First-principles data

When an O atom (bonded to 1 In and 2 Zn; to 2 In and 2 Zn without the defect; 2.21 Å from the defect) at interstitial H (charge -1; as a hydroxyl; nearest metals In at 2.5 Å, Zn at 2.6 Å, In at 2.8 Å, Zn at 2.8 Å and Zn at 2.8 Å) in amorphous InGaZnO4 of low density (4.75 g/cm³) is calculated with LAK on r2SCAN geometries (remark: such values missed their lab check; a learned potential made the glass; metals trap two of the electrons, and in HSE06 such forms are almost never as stable as charge +1; includes a lasting rearrangement of the glass), the electric quadrupole coupling constant C_Q of the O-17 nucleus is -3.33 MHz.